First-principles data

Ge4Bi2TaNbO12 (P1)
functional: rev-vdW-DF2
remark: doubtful: the cell and its end members may not have kept one structure
enthalpy of mixing ΔH$_{mix}$ from the R3 end members Ge$_2$BiNbO$_6$ and Ge$_2$BiTaO$_6$: 2.014 meV/atom